Formula  Space group  Case  Theory  Result
tetragonal Fe$_2$Ni$_{12}$GaGe  I4/mmm  -  PBEsol+DMFT  largest persistent d-electron local moment in the paramagnet 2.544 Bohr magnetons; instantaneous d-shell moment (maximum over sites) 2.771 Bohr magnetons
tetragonal Cu$_2$NiSn  P4/mmm  -  PBEsol+DMFT  largest persistent d-electron local moment in the paramagnet 0.060 Bohr magnetons; instantaneous d-shell moment (maximum over sites) 0.938 Bohr magnetons; quasiparticle mass enhancement factor m*/m$_b$ 1.171
tetragonal TiCo$_5$Ge$_4$  P4/mmm  -  PBEsol+DMFT  largest persistent d-electron local moment in the paramagnet 0.352 Bohr magnetons; instantaneous d-shell moment (maximum over sites) 1.592 Bohr magnetons; quasiparticle mass enhancement factor m*/m$_b$ 1.551
Cr7Ga3  C2/m  +4.5% uniaxial strain along [010]  PBEsol+DMFT  largest persistent d-electron local moment in the paramagnet 0.977 Bohr magnetons; instantaneous d-shell moment (maximum over sites) 2.289 Bohr magnetons; quasiparticle mass enhancement factor m*/m$_b$ 1.728